Calculated properties

RPBE-D3//r²SCAN+rVV10 run on MoOCl₄ on freestanding 1L-MoS₂, coverage 0.72 per nm², intact (remark: not checked against measurements; the gap nearly closes, so it's sensitive to the cell and method) finished: adsorbate binding energy Eb (more negative = stronger binding) = -0.64 eV
HSE06-D3(BJ)//r²SCAN+rVV10 run on amorphous TiO2 with 4.1 OH per nm², TiCl4 adsorbed on a full inhibitor layer of butanethiol (bound by BuSH + OH* → C4H9S* + H2O; 2.7 per nm²), less one molecule per cell,, 1.46 nm² cell (remark: not checked against measurements; one patch of a glass that a learned potential made) finished: adsorption energy of the intact molecule, negative when bound = -1.77 eV
RPBE//r²SCAN+rVV10 run on a-Si₃N₄ (4.3 F nm⁻², 4.3 NH nm⁻²), etch step (*N)3SiF + H2O(g) → (*N)2SiF(OH) + *NH (H2O breaking the Si-N back bond), at the Si that starts bonded to F at 1.58, N at 1.73, N at 1.77 and N at 1.80 Å, whose 1.80 Å bond breaks, 1.16 nm² cell (remark: not checked against measurements; one patch of a glass that a learned potential made; one site of one small amorphous model; the surface is metastable, as it has a lower form) finished: pre-reaction adsorption energy (negative = favorable) = -0.20 eV
rev-vdW-DF2 run on HI adsorbate on the aluminum-terminated (001) face of θ-CuAl₂ (remark: some starts fell apart, so it may be short-lived) finished: adsorbate I–H bond length = 1.67 Å
r²SCAN run on wurtzite ZnO containing 8.33 at.% beryllium relative to total cations, (0001) film at -2% biaxial strain, one quasi-random Zn44Be4O48 cell (remark: not checked against measurements) finished: ε⊥^S (static, E ⊥ c) = 8.38, ε∥(0) for E ∥ c at fixed strain = 9.18
ωB97M-V//ωB97X-D3(BJ) run on gas-phase dissociation Rh(Me-amd)(CO) → Rh(CO) + Me-amd, Me-amd: N,N'-dimethylacetamidinato (remark: not checked against measurements) finished: D_0 = 3.02 eV
r²SCAN run on amorphous form of In₂O₃, O atom (bonded to 4 In at 2.09 to 2.36 Å), defect-free, quenched sample 1 (remark: such values missed their lab check; a learned potential made the glass) finished: nuclear quadrupole coupling constant C_Q of ¹⁷O = -2.06 MHz, EFG asymmetry parameter η = 0.75
rev-vdW-DF2 run on pristine (100) facet of Cu, ordered monolayer of the carboxylic acid C12H24O2 (R-COOH → RCOO* + ½ H2, R = undecyl), 5.26 molecules per nm², 2 per cell (remark: this kind of calculation missed its lab check; such changes were mostly too negative) finished: work function difference (coated minus uncoated) = -0.92 eV
LAK on r²SCAN geometries run on amorphous InGaZnO4 of low density (5.24 g/cm³), O atom (bonded to 3 In and 1 Zn; 2.97 Å from the defect) at an O vacancy holding one H (charge -1; as H on metal; the missing O was bonded to 1 In, 1 Ga and 1 Zn; nearest metals In at 1.5 Å, Ga at 1.7 Å, Zn at 1.9 Å, Zn at 3.4 Å and Zn at 3.4 Å) (remark: such values missed their lab check; a learned potential made the glass; metals trap two of the electrons, and in HSE06 such forms are almost never as stable as charge +1) finished: nuclear quadrupole coupling constant C_Q of ¹⁷O = 2.24 MHz
a collision-limit estimate on CCSD(T)//PBE0-D3(BJ) run on gas-phase reaction ScCp2(NHtBu) → ScCp2 + NHtBu (remark: not checked against measurements) finished: upper bound on log10(k∞/s⁻¹) at 200 °C = -19.8, upper bound on log10(k∞/s⁻¹) at 300 °C = -12.8, upper bound on log10(k∞/s⁻¹) at 400 °C = -7.8
ωB97X-D3(BJ) run on gaseous Ni(CO)3(thf)⁻, doublet, in loosely held pieces, anion of: tricarbonyl(tetrahydrofuran)nickel finished: Ni partial atomic charge (Hirshfeld) = -0.18 e, Hirshfeld Nα − Nβ for the Ni atom = 0.09
ωB97X-D3(BJ) run on gaseous Rh(NH3), name: amminerhodium finished: Rh partial atomic charge (Hirshfeld) = -0.19 e, net Hirshfeld charge on coordinated NH₃ = 0.19 e, Hirshfeld Nα − Nβ for the Rh atom = 1.01, Hirshfeld spin population of the ammine ligand = -0.01